Zn4S2SeTe (I-4), neutral S-on-Se antisite, 32-atom cell, from the pure elements by r2SCAN+SOC (remark: doubtful: it includes the strain energy of another functional's geometry) => energy of formation -0.2 eV
rhombohedral Al6BP7 (No. 160), neutral P interstitial (P_i), 42-atom host supercell, chemical potentials taken from the elemental phases by DFT (PBEsol) (remark: doubtful: a reported test of magnetic order or of stability may not show what is said of it) => energy of formation -0.1 eV
orthorhombic BaAu2SiSe4 (No. 23), neutral Ba monovacancy (V_Ba), 32-atom host supercell, chemical potentials taken from the elemental phases by DFT (PBEsol) => energy of formation 5.4 eV
tetragonal Pt8Sb (No. 139), neutral Sb on the Pt site (Sb_Pt) (next to 11 Pt and 1 Sb), 27-atom simulation cell, Sb-rich chemical potentials by r2SCAN meta-GGA => energy of formation -0.3 eV
monoclinic In2Ga2S3Se3 (No. 5), neutral Se monovacancy (V_Se) (site 1 of 2), 30-atom host supercell, chemical potentials taken from the elemental phases by PET-OMat-S (machine-learned potential) => energy of formation 1.2 eV
Sr2AgCu3P4 (P-4m2), neutral Ag-on-P antisite (site 1 of 3), 30-atom cell, from the pure elements by PET-MAD-S 1.6 (machine-learned potential) => energy of formation 0.2 eV
trigonal CsGeO6I (No. 149), neutral I interstitial (I_i), 27-atom host supercell, chemical potentials taken from the elemental phases by HSE06 hybrid DFT (remark: doubtful: it includes the strain energy of another functional's geometry) => energy of formation 3.1 eV
hexagonal DyAl3C3 (No. 194), neutral C monovacancy (V_C) (5-fold site), 42-atom host supercell, chemical potentials taken from the elemental phases by DFT (PBEsol) => energy of formation 1.9 eV
rhombohedral TiW2Mo4Al (No. 166), neutral W on the Ti site (W_Ti), 32-atom host supercell, chemical potentials taken from the elemental phases by r2SCAN meta-GGA => energy of formation 0.2 eV
hexagonal CaRh3Sn2 (No. 183), neutral Rh monovacancy (V_Rh), 36-atom host supercell, chemical potentials taken from the elemental phases by DFT (PBEsol) => energy of formation 1.1 eV
monoclinic Cd2HgSe3 (No. 4), neutral Cd on the Hg site (Cd_Hg), 24-atom host supercell, chemical potentials taken from the elemental phases by DFT (PBEsol) => energy of formation -0.7 eV
triclinic ordered Cd0.5Zn0.5Te (No. 1), neutral Zn monovacancy (V_Zn) (site 2 of 4), 32-atom host supercell, chemical potentials taken from the elemental phases by DFT (PBEsol) => energy of formation 2.2 eV